{"formula": "triclinic Nb4MoO13", "sg": "P1", "case": "neutral vacancy on the O sublattice (V_O)", "xc": "r²SCAN", "neutral vacancy formation energy E_f for the highest-electronegativity element [eV]": 2.73, "vacancy-induced change in total magnetic moment [μ_B]": 2}
{"formula": "orthorhombic BaSiSe2S", "sg": "Pnma", "xc": "r²SCAN", "ΔEf [eV/atom]": -1.37}
{"formula": "orthorhombic Li4MgCd2ZnTe4Br4 (010)", "sg": "Pmc21", "xc": "r²SCAN", "E_vac − E_VBM [eV]": 4.70}
{"formula": "rhombohedral TlPa3O8", "sg": "R-3m", "xc": "HSE", "calculated energy band gap [eV]": 2.72}
{"formula": "NaNd2FeO6", "sg": "P21/c", "xc": "r2SCAN+U", "bulk modulus B [GPa]": 125}
{"formula": "trigonal iridium", "sg": "P-3m1", "xc": "r²SCAN", "G [GPa]": 221, "Young's modulus of elasticity [GPa]": 555, "experiment": "Ir (Fm-3m): shear modulus 209 GPa (polycrystal, 298 K), Young's modulus 517 GPa"}
{"formula": "tetragonal LaCoSi3 (100)", "sg": "I4mm", "case": "spin polarisation off", "xc": "r²SCAN", "work function Φ [eV]": 3.85}
{"formula": "CsAcTe2", "sg": "P63/mmc", "xc": "r2SCAN+rVV10", "ρ_calc [g/cc]": 5.60, "E_compound − E_competing phases [meV/atom]": -110, "cohesive energy [eV/atom]": 4.17}
{"formula": "NbNi4In", "sg": "P4/nmm", "xc": "r²SCAN", "volume [A^3/atom]": 14.3}
{"formula": "monoclinic Si24O47", "sg": "P2", "xc": "r2SCAN+rVV10", "ρ_calc [g/cc]": 2.34, "E_compound − E_competing phases [meV/atom]": 50, "cohesive energy [eV/atom]": 6.50}
{"formula": "Ti8N9", "sg": "C2/m", "xc": "r²SCAN", "ρ_calc [g/cc]": 5.06, "cohesive energy [eV/atom]": 6.61, "electronic DOS g(EF) [per eV per atom]": 0.28}
{"formula": "triclinic Mn13Ge2", "sg": "P-1", "xc": "r²SCAN", "magnetization M [Bohr magnetons per atom]": 0.00}